Formula, Space group, System, Functional, Remark, Result
α-cristobalite SiO2(101) surface with 4.9 single silanol groups per nm², -, "band of the bend of SH bonded to Mo (one mode per cell) at the reacting site after the step O-MoOCl3* + H2S → O-MoOCl2(SH)* + HCl (earlier: MoOCl4 binds at O-H and loses Cl as HCl), in-plane cell area of 1.6 nm²", PBEsol, "not checked against measurements; the product may have lower forms; less sure, as it couples to atoms that were held; rough, from few k-points", in-plane IR intensity per cell (x + y) 23 km/mol
amorphous ternary oxide containing indium and gallium in a mole ratio of 2 to 1, -, "O atom (bonded to 2 In and 1 Ga; 2.63 Å from the defect) at an O vacancy holding one H (charge +1; as H on metal; the missing O was bonded to 4 In; nearest metals In at 2.0 Å, In at 2.3 Å, In at 2.4 Å, In at 2.5 Å and In at 3.3 Å)", HSE06 on r2SCAN geometries, such values missed their lab check; a learned potential made the glass; includes a lasting rearrangement of the glass, ¹⁷O NMR quadrupolar coupling parameter C_Q 4.70 MHz
gaseous Sn(tBu)(NMe2), -, name: (tert-butyl)(dimethylamido)tin, G0W0@ωB97X-D3(BJ)//ωB97X-D3(BJ), -, "ionisation energy of occupied level 1, counted from the highest, degenerate levels grouped 7.7 eV"
Al4Sb3As, P-43m, "Ni dopant on an Al site (Ni_Al), ordered alloy", r2SCAN+rVV10, -, number of unpaired electrons in the -1 charge state 2; Ni local moment for q = -1 (PAW sphere) 1.13 μB
ferroelectric orthorhombic hafnia, -, "H–Ti complex (H_i–Ti_Hf), charge -3, C1 symmetry, local vibrational mode: the 3rd highest of 3", PBEsol at r2SCAN's lattice, -, harm. freq. 1016 cm^-1
amorphous ternary oxide containing indium and gallium in a mole ratio of 1 to 5, -, "O atom (bonded to 3 Ga; 2.72 Å from the defect) at interstitial H (charge +1; as a hydroxyl; nearest metals Ga at 2.4 Å, Ga at 2.5 Å, Ga at 2.6 Å, In at 2.8 Å and Ga at 2.8 Å)", LAK on r2SCAN geometries, such values missed their lab check; a learned potential made the glass, ¹⁷O NMR quadrupolar coupling parameter C_Q 5.23 MHz
"OH- and H-passivated Si(100)-2×1 (one of each per dimer, OH lining one side of the row and H the other)", -, "surface O atom (bonded to Si, and to Ga of the adsorbate; level with the adsorbate-free surface's top heavy atom) beside the adsorbed product of the step O-H* + GaMe3 → O-GaMe2* + CH4, adsorbate coverage of 0.85 per nm²", PBEsol ΔSCF on r2SCAN+rVV10 geometries, "its lab check passed, but had no case like this; the surface is metastable, as it has a lower form; the product may have lower forms", "O 1s core-level binding energy (CLBE, from the surface's pre-adsorption vacuum level, aligned to one measured peak) 534.71 eV"
diffusion of the pair of substitutional C and a vacancy on Si sites along the Σ11 (113)[1-10] symmetric tilt grain boundary in fluorite CoSi2, -, -, r2SCAN, not checked against measurements; a lower path may exist, "[1-10] migration barrier 1.84 eV; [33-2] migration barrier 2.42 eV; lowest activation energy for migration along the boundary minus that in the bulk 0.31 eV; migration barrier in the easiest direction minus the bulk's, plus the segregation energy -1.85 eV"
CF2 adsorbed on fluorinated monoclinic ZrO2(001) with 7.5 bridging F per nm², -, "adsorbed as the whole molecule, 0.93 per square nanometre", r2SCAN+rVV10, -, "q_ads (Bader, net) 0.03 e; adsorption-induced vacuum level shift 0.25 eV"
amorphous ternary oxide containing gallium and zinc in a mole ratio of 1 to 2, -, "Zn atom (bonded to 4 O; 3.25 Å from the defect) at an O vacancy holding one H (charge +1; as H on metal; the missing O was bonded to 4 Zn; nearest metals Zn at 1.7 Å, Zn at 2.0 Å, Zn at 2.2 Å, Zn at 2.7 Å and Zn at 3.2 Å)", LAK on r2SCAN geometries, such values missed their lab check; a learned potential made the glass, ⁶⁷Zn quadrupole coupling constant (C_Q) 25.6 MHz
Lu2Ni2Al, Immm, -, r2SCAN, not checked against measurements, "resistivity–mean free path product for transport along a, constant-λ approximation 9.12 ×10⁻¹⁶ Ω m²; ρλ along the b axis at constant λ 27.5 ×10⁻¹⁶ Ω m²; product of bulk resistivity and electron mean free path for current along c, with constant mean free path 13.2 ×10⁻¹⁶ Ω m²; directionally averaged resistivity–mean free path product, constant-λ approximation 13.5 ×10⁻¹⁶ Ω m²"
"freestanding (001)-oriented film of θ-phase Al2O3 (C2/m, 6 cation layers thick)", -, "indices based on a 11.8 × 2.9 × 5.6 Å unit cell, 2×1 supercell, coverage of 5 H2O per 34 Å² on each side", one-shot HSE06 on r2SCAN+rVV10 orbitals and geometries, not checked against measurements; some molecules are loosely bound and turn easily; sensitive to the arrangement of H, "ionization potential change ΔI compared with the bare slab (bulk valence band top to vacuum level, both faces averaged) -3.70 eV"
ruthenium(IV) oxide (RuO2), P42/mnm, "F interstitial migration, in the (001) plane, where transport is slowest", r2SCAN + harmonic transition-state theory, "not checked against measurements; run without spin, though r2SCAN would give the crystal moments; one saddle of the network is mostly a move of host atoms, with an assumed prefactor; an unconverged hop may be higher; a lower path may have been missed; most of the impurity would be trapped at vacancies, so a measured diffusivity would be lower", "common logarithm of the diffusion constant in m² s⁻¹ at 100 °C -18.1; common logarithm of the diffusion constant in m² s⁻¹ at 400 °C -13.6; common logarithm of the diffusion constant in m² s⁻¹ at 800 °C -11.5; activation energy for diffusion from the Arrhenius slope at 400 °C 0.75 eV; log10 D0 (D0 in m²/s, T = 400 °C) -8.0"
"magnesium-doped Hf0.25Zr0.75O2 in the polar Pca2_1 phase, Mg on 6.25% of cation sites with compensating V_O on 3.12% of O sites", -, "unstressed, one Zr23Hf7Mg2O62 SQS, uniform polarization inversion, polar → tetragonal → reversed polar", LDA, the same calculation in r2SCAN+rVV10 missed its lab check; real films switch at far lower fields, "intrinsic coercive field from max. dE/dP along the path, forward switching 6.8 MV/cm; ideal coercive field from the steepest point of the switching energy profile, backward 6.4 MV/cm"
IGZO (InGaZnO4), P2/m, "F–W complex (F_i–W_In), Ga and Zn ordered in rows, charge +1, spin 1/2, on the In site with 6 O at a mean 2.19 Å, about Cs symmetry, nucleus: F with 2 In at 2.19 Å, 3 O at 2.21 to 2.46 Å and 1 Ga at 2.33 Å, part of the defect, 3.52 Å from the atom with the most spin", r2SCAN on HSE06 geometries, sensitive to the k-mesh, N↑ − N↓ in the atom's Voronoi cell -0.002 electrons
TaN, P-62m, "Fe on Ta's site, the lowest of the inequivalent sites", RPBE on r2SCAN geometries, not checked against measurements; may not be converged with the cell's size, solution energy of Fe relative to bulk Fe and bulk Ta 2.27 eV
N substituting for O near the a-SiO2/a-InGaZnO4 interface, -, "interface 1, depth 5.5 Å into a-SiO2, 2 silicon neighbors", HSE06, one site in one model; a metastable level; includes a wider rearrangement of the stack; not converged with the cell's size; an unsure charge correction; this method missed its lab check; includes rebonding, mass-weighted structural difference between the equilibrium geometries in charge states +4 and +3 14.5 amu^½ Å
carbon (C), Fd-3m, "Be–vacancy pair (V_C–Be_C), charge q = -2, electron spin 1, symmetry ≈ C_3v", r2SCAN on HSE06 geometries, such values missed their lab check; not corrected for spin contamination, ZFS parameter D (spin-spin only) 2813 MHz; absolute value of the rhombic ZFS parameter E (spin-spin part) 0.00 MHz
MoO* → Mo* + O* step on Si-terminated Mo3Si(110) carrying a preadsorbed silicon density of 14.8 per nm², -, in-plane cell area 1.35 nm², harmonic transition-state theory on rev-vdW-DF2, "this method missed its lab check on clean surfaces' barriers; the surface itself rearranges; the layer has a lower arrangement that the search missed; the barrier may be too high, as the path starts above the reactants' lowest state; the saddle has no imaginary mode on a rigid slab; a lower path, on which other bonds change too, may exist", base-10 logarithm of the per-site reverse rate constant in s⁻¹ at 300 °C and unit coverages 1.2
solid Sc(C5H4SiMe3)3 (C5H4SiMe3 has SMILES C[Si](C)(C)c1cc[cH-]c1), -, "molecular crystal, space group Pbca, 8 formula units per primitive cell, hypothetical packing copied from the Lu analogue", r2SCAN-D4//rev-vdW-DF2, the same calculation in rev-vdW-DF2 missed its lab check on differences between like compounds, sublimation energy excluding zero-point and thermal contributions 128.4 kJ mol⁻¹; sublimation enthalpy at 298 K from the static energy with a −2RT correction 123.5 kJ mol⁻¹; D4 dispersion correction to the static sublimation energy 97.8 kJ mol⁻¹
a-InGaZnO (In:Ga:Zn = 1:3:6), -, "Ga atom (with a share of the trapped electrons; neighbours O at 1.84, 1.85 and 1.86 Å; nearest metal Ga at 2.43 Å; 1.61 Å from the defect) at an O vacancy (charge 0; the missing O was bonded to 2 Ga and 1 Zn; nearest metals Ga at 1.5 Å, Ga at 1.6 Å, Zn at 2.4 Å, Ga at 3.3 Å and Zn at 3.5 Å)", LAK ΔSCF on r2SCAN geometries, not checked against measurements; a learned potential made the glass, core-electron binding energy shift ΔCEBE of Ga 2p from the Ga mean in the defect-free film -0.65 eV
SiO2 on the (0001) and (000-1) surfaces of 4H-SiC, -, C atom (bonded to 1 H at 1.09 Å and 3 Si at 1.85 to 1.86 Å; bonded to the added H; 3.9 Å into the 4H-SiC from the interface at the Si face (0001) of 4H-SiC) at a Si vacancy with added 2 H (charge -1; spin moment 1 μB; 3.4 Å into the 4H-SiC from the interface at the Si face (0001) of 4H-SiC) in a stack, PBEsol ΔSCF on HSE06 geometries, atoms' shifts narrowly missed their lab check; one small model of the interface; the mean of any spin-split line, defect-induced shift in the C 1s binding energy of the same atom -0.52 eV
clean TiN(100), -, "O atom (in CO; bonded to C) of the adsorbed product of the step W(CO)6 → W(CO)5* + CO*, adsorbate coverage of 0.86 per nm²", r2SCAN ΔSCF on r2SCAN+rVV10 geometries, "its lab check passed, but had no case like this; the program warned about the relaxation's electronic state; the product may have lower forms", "O 1s BE (vs. EF, one-point calibration to experiment) 533.23 eV"
CaF2, Fm-3m, "interstitial Ge, in the lowest form on its migration path", r2SCAN, depends on the cell's size; not checked against measurements, "lowest principal value of the elastic dipole tensor for q = +2, EF = E_VBM (positive = expansive) 12.5 eV; elastic dipole tensor, middle principal component, q = +2, EF at VBM, positive if the defect expands the lattice 12.5 eV; maximum principal elastic dipole, charge +2, EF − E_VBM = 0 (positive for expansion) 13.5 eV"